First-principles data

CaMg4CdP4 [P-3m1] by hybrid DFT (HSE06) => theoretical band gap 1.68 eV
CaLu3ON3 [P4/mmm, tetragonal] by hybrid DFT (HSE06) => theoretical band gap 1.21 eV
lanarkite-type Pb2O(SeO4) by r2SCAN+rVV10 => volume 16.1 Å³ per atom
KPH2 [P21/m, monoclinic] by G0W0 with the Bethe-Salpeter equation (from r2SCAN) => theoretical optical gap by G0W0 and the Bethe-Salpeter equation 3.45 eV, energy of the lowest direct exciton by G0W0 and the Bethe-Salpeter equation 3.45 eV, theoretical binding energy of the exciton that the optical gap counts 0.98 eV
LuIr(BO3)2 [R-3, rhombohedral] by DFT (r2SCAN) => volume 10.2 Å³ per atom
Rb2PbBr2Cl4 [I4/mmm, tetragonal] by DD-r2SCANH with spin-orbit coupling => excess of the least direct gap over the band gap by DD-r2SCANH 0.00 eV
Fe3AlO6 [R3] by r2SCAN+U => energy of formation -2.10 eV per atom
Al3BC [Pnma] by DFT (r2SCAN) => energy of formation -0.20 eV per atom
Tl2TeO6 [P-31m, trigonal] by DFT (r2SCAN) => net moment 0.00 μB per atom
K2C3O4F6 [Pnnm, orthorhombic] by PBE0 => energy of formation -1.92 eV per atom
CsSb3F10 [C2/m, monoclinic] by r2SCAN+rVV10 => energy of formation -2.56 eV per atom
alpha-lithium metaborate by DFT (r2SCAN) => energy of formation -2.55 eV per atom [observed: formation enthalpy = -1032.2 kJ/mol (298.15 K)]